Simulation summary

KNa2H2F (Amm2) was studied in AM05 (remark: doubtful: it includes the strain energy of another functional's geometry), where its excess enthalpy over a mechanical mixture of I4/mmm K3H2F and I4/mmm Na3H2F equals 35.16 meV atom⁻¹.